Crystal, Space group, System, Theory, Result
Ga2Al2AsSb3, P3m1, -1% biaxial strain in the (11-20) plane, r2SCAN, lattice parameter a 4.236 Å; cell length c 13.93 Å; volumetric mass density 4.820 g/cm^3; average nearest-neighbor distance ⟨d_NN⟩ 2.571 Å; shortest center-to-vertex distance in the Al coordination polyhedron 2.620 Å; largest Al–ligand distance in the first coordination shell 2.657 Å
MgY₂ScN, No. 123, -, r2SCAN, lattice parameter a 4.954 Å; cell length c 4.399 Å; volumetric mass density 4.016 g/cm^3; average nearest-neighbor distance ⟨d_NN⟩ 2.533 Å
La₂YScO₆, No. 1, -, PBEsol, lattice parameter a 6.737 Å; cell length b 6.745 Å; cell length c 6.777 Å; volumetric mass density 5.491 g/cm^3; average nearest-neighbor distance ⟨d_NN⟩ 2.184 Å
Cs2SnBrI3, Immm, -, r2SCAN, lattice parameter a 5.827 Å; cell length b 6.145 Å; cell length c 19.44 Å; volumetric mass density 4.032 g/cm^3; average nearest-neighbor distance ⟨d_NN⟩ 3.281 Å